First-principles data

When cubic antiperovskite Sr3SiO (Pm-3m) is calculated with PBEsol, the G<sub>H</sub> is 41.06 GPa, the Young's modulus (Voigt–Reuss–Hill average) is 97.71 GPa, the elastic stiffness coefficient c<sub>11</sub> is 110.4 GPa, the elastic stiffness coefficient c<sub>12</sub> is 23.55 GPa, the elastic stiffness coefficient c<sub>44</sub> is 39.56 GPa and the Poisson's ratio ν<sub>H</sub> in the Hill approximation is 0.190. When Bi<sub>4</sub>P<sub>2</sub>S<sub>3</sub> (P-3m1) is calculated with rVV10, the G<sub>H</sub> is 29.14 GPa, the Young's modulus (Voigt–Reuss–Hill average) is 72.08 GPa, the elastic stiffness coefficient c<sub>11</sub> is 106.5 GPa, the elastic stiffness coefficient c<sub>12</sub> is 27.86 GPa and the elastic stiffness coefficient c<sub>13</sub> is 26.74 GPa. We ran SevenNet-0 (machine-learned potential) on W<sub>3</sub>Ge<sub>4</sub> (I4/mmm) and found that its G<sub>H</sub> is 25.90 GPa, its Young's modulus (Voigt–Reuss–Hill average) is 73.75 GPa, its elastic stiffness coefficient c<sub>11</sub> is 190.0 GPa, its elastic stiffness coefficient c<sub>12</sub> is 168.1 GPa, its elastic stiffness coefficient c<sub>13</sub> is 117.0 GPa and its elastic stiffness coefficient c<sub>33</sub> is 268.8 GPa. We ran PET-MAD-S 1.6 (machine-learned potential) on LiThNS (R-3m) and found that its G<sub>H</sub> is 50.43 GPa, its Young's modulus (Voigt–Reuss–Hill average) is 126.4 GPa, its elastic stiffness coefficient c<sub>11</sub> is 157.4 GPa, its elastic stiffness coefficient c<sub>12</sub> is 71.06 GPa, its elastic stiffness coefficient c<sub>13</sub> is 44.64 GPa and its elastic stiffness coefficient c<sub>33</sub> is 138.8 GPa. We ran PET-OMat-S (machine-learned potential) on NaTlFe2Te4 (C2) (remark: doubtful: it relaxed to a cell whose proportions differ from the given one's by over 8%) and found that its G<sub>H</sub> is 2.80 GPa, its Young's modulus (Voigt–Reuss–Hill average) is 7.81 GPa, its Poisson's ratio ν<sub>H</sub> in the Hill approximation is 0.395, its v<sub>L</sub> (polycrystal) is 1.674 km s⁻¹, its isotropic aggregate V<sub>S</sub> is 0.699 km s⁻¹ and its elastic-constant Debye temperature T<sub>D</sub> is 75.12 K. When Mn<sub>2</sub>FeZn (P4/mmm) is calculated with PET-OMat-S (machine-learned potential) (remark: doubtful: it relaxed to a cell whose proportions differ from the given one's by over 8%), the G<sub>H</sub> is 55.60 GPa, the Young's modulus (Voigt–Reuss–Hill average) is 137.1 GPa, the elastic stiffness coefficient c<sub>11</sub> is 128.6 GPa, the elastic stiffness coefficient c<sub>12</sub> is 70.04 GPa, the elastic stiffness coefficient c<sub>13</sub> is 73.65 GPa and the elastic stiffness coefficient c<sub>33</sub> is 91.34 GPa. When SnSi<sub>5</sub> (P3m1) is calculated with GFN1-xTB (tight binding), the G<sub>H</sub> is 35.61 GPa, the Young's modulus (Voigt–Reuss–Hill average) is 92.45 GPa, the elastic stiffness coefficient c<sub>11</sub> is 125.9 GPa, the elastic stiffness coefficient c<sub>12</sub> is 51.24 GPa, the elastic stiffness coefficient c<sub>13</sub> is 45.42 GPa and the elastic stiffness coefficient c<sub>33</sub> is 152.3 GPa. When ZrNi<sub>5</sub>As (P4/mmm) is calculated with PET-OMat-S (machine-learned potential), the G<sub>H</sub> is 56.00 GPa, the Young's modulus (Voigt–Reuss–Hill average) is 150.6 GPa, the elastic stiffness coefficient c<sub>11</sub> is 223.6 GPa, the elastic stiffness coefficient c<sub>12</sub> is 132.9 GPa, the elastic stiffness coefficient c<sub>13</sub> is 133.0 GPa and the elastic stiffness coefficient c<sub>33</sub> is 211.9 GPa. We ran PBEsol on Zn<sub>2</sub>Cd<sub>2</sub>OTe<sub>3</sub> (C2) and found that its G<sub>H</sub> is 18.54 GPa, its Young's modulus (Voigt–Reuss–Hill average) is 50.17 GPa, its Poisson's ratio ν<sub>H</sub> in the Hill approximation is 0.353, its v<sub>L</sub> (polycrystal) is 3.637 km s⁻¹, its isotropic aggregate V<sub>S</sub> is 1.733 km s⁻¹ and its elastic-constant Debye temperature T<sub>D</sub> is 197.5 K. We ran PBEsol on LuBiV<sub>2</sub>O<sub>8</sub> (I-4) and found that its G<sub>H</sub> is 56.35 GPa, its Young's modulus (Voigt–Reuss–Hill average) is 150.2 GPa, its elastic stiffness coefficient c<sub>11</sub> is 239.2 GPa, its elastic stiffness coefficient c<sub>12</sub> is 124.8 GPa and its elastic stiffness coefficient c<sub>13</sub> is 104.6 GPa. When BaGa<sub>4</sub>Si<sub>3</sub> (P4/mmm) is calculated with PET-OMat-S (machine-learned potential), the G<sub>H</sub> is 23.83 GPa, the Young's modulus (Voigt–Reuss–Hill average) is 62.14 GPa, the elastic stiffness coefficient c<sub>11</sub> is 77.55 GPa, the elastic stiffness coefficient c<sub>12</sub> is 47.45 GPa, the elastic stiffness coefficient c<sub>13</sub> is 30.50 GPa and the elastic stiffness coefficient c<sub>33</sub> is 103.7 GPa. When Ti<sub>4</sub>Si<sub>3</sub>Ge (Cm) is calculated with PET-MAD-S 1.6 (machine-learned potential), the G<sub>H</sub> is 83.50 GPa, the Young's modulus (Voigt–Reuss–Hill average) is 208.0 GPa, the highest Gamma-point phonon wavenumber of the calculated cell is 431.7 cm⁻¹, the ΔH<sub>mix</sub> relative to TiSi (Cmcm) and TiGe (Cmcm) is 8.732 meV per atom, the Poisson's ratio ν<sub>H</sub> in the Hill approximation is 0.246 and the v<sub>L</sub> (polycrystal) is 7.191 km s⁻¹.